An O atom (bonded to 2 In and 1 Ga; 2.86 Å from the defect) at an O vacancy holding two H (charge +2; as one H on metal and a hydroxyl; the missing O was bonded to 2 In, 1 Ga and 1 Zn; nearest metals Zn at 2.0 Å, Ga at 2.1 Å, In at 2.5 Å, In at 2.9 Å and Ga at 3.2 Å) in amorphous mixed oxide of indium, gallium and zinc in the atomic proportions 1:2:1 was studied in DFT-r2SCAN (remark: not checked against measurements; a learned potential made the glass; without the cell's charged background, about 0.2 eV higher per unit of positive charge; with the core hole its sign may differ), where its O 1s binding energy shift in the initial-state approximation, relative to the O mean in the pristine film equals -0.45 eV and its initial-state oxygen 1s core-electron binding energy minus that of the same atom without the defect equals 0.10 eV.
SiH3* dissociation to SiH2* and H* on NiSi(010) with mixed Ni/Si termination (indexed with b < a < c) was studied in harmonic transition-state theory on optB88-vdW//rev-vdW-DF2 (remark: the same calculation in rev-vdW-DF2 missed its lab check on barriers; a pose with a barely broken bond is lower), where its 200 °C forward rate constant, log10(k/s⁻¹) equals 8.0, its 300 °C forward rate constant, log10(k/s⁻¹) equals 8.8 and its 400 °C forward rate constant, log10(k/s⁻¹) equals 9.3.
The reaction HfCp(NMe2)3 → C11H22HfN3* + H* (by C-H scission; HfCp(NMe2)3 = (cyclopentadienyl)tris(dimethylamido)hafnium) at a full inhibitor layer of isopropanol (bound by iPrOH → C3H7O* + ½ H2; 4.0 per nm²), less one molecule per cell, on clean tungsten (110) surface (1.48 nm² cell, gas at 10 Pa) was studied in transition-state theory on rev-vdW-DF2//r²SCAN+rVV10 (remark: not checked against measurements; a structure isn't fully relaxed; an unconfirmed saddle; assumes that the H is carried off; with estimated vibrations), where its lg(r_net / s⁻¹) per site, competing pathways excluded, T = 150 °C equals -11.7, its lg(r_net / s⁻¹) per site, competing pathways excluded, T = 250 °C equals -10.9 and its lg(r_net / s⁻¹) per site, competing pathways excluded, T = 350 °C equals -10.2.
Within optB88-vdW//rev-vdW-DF2, PtCl(CO)2* → PtCl(CO)* + CO* on Si-terminated PtSi(011) (b < a < c) (remark: this method puts whole depositions too far uphill; a bond is so stretched that an adsorbate may be little more than its pieces) is found to have a ΔEr (each adsorbed species calculated separately) of -0.34 eV.
Within DD-PBE0 on HSE06 geometries, Ga on Si's site next to interstitial H in alpha-quartz SiO2 (P3221) (charge +1, spin 1/2, about C1 symmetry, nucleus: Si with 4 O at 1.58 to 1.70 Å, 1.7 Å from the atom with the most spin) (remark: HSE06, which gave the structure, may spread the hole too far; the isotropic part lacks core polarization) is found to have a Si-29 contact hyperfine constant of 30.4 MHz and an anisotropic ²⁹Si hyperfine constant b (A∥ = a + 2b) of 0.69 MHz.
the elementary step CH2CH* → CH2C* + H* on the Ni-terminated (100) surface of δ-Ni2Si (axes b < a < c) was studied in RPBE//rev-vdW-DF2, where its transition-state energy relative to the adsorbed reactant equals 0.99 eV.
Within r²SCAN ΔSCF on r²SCAN+rVV10 geometries, an N atom (in C3H12HfN3; bonded to 2 C and Hf) of the adsorbed product of the step N-Hf(NH2)(NEtMe)2* + NH3 → N-Hf(NH2)2(NEtMe)* + HNEtMe (earlier: Hf(NEtMe)4 binds at N-H and loses NEtMe as HNEtMe, then NH3 replaces the grafted group's NEtMe with NH2, releasing HNEtMe) on β-Si3N4 (0001) with surface densities of 6.0 nm⁻² for NH2 and 6.0 nm⁻² for NH (coverage 0.67 per nm²) (remark: not checked against measurements; the product may have lower forms) is found to have an EB(N 1s) − EB(N 1s of N bonded to 2 C and one Hf in gaseous TEMAH) of -1.33 eV, a nitrogen 1s chemical shift (initial-state part only) vs. N bonded to 2 C and Hf in gas-phase tetrakis(ethylmethylamino)hafnium of -0.62 eV and a ΔBE_final-state(N 1s) relative to N bonded to 2 C and Hf in TEMAHf(g) of -0.71 eV.
Within DFT-r2SCAN, a gold dopant on an aluminum site in wurtzite AlN is found to have a Bader charge of the Au atom in charge state +2 of 0.81 e, a Bader charge of the Au atom in charge state +1 of 0.67 e, a Bader charge of the Au atom in charge state 0 of 0.51 e, a Bader charge of the Au atom in charge state -1 of 0.32 e and a Bader charge of the Au atom in charge state -2 of 0.02 e.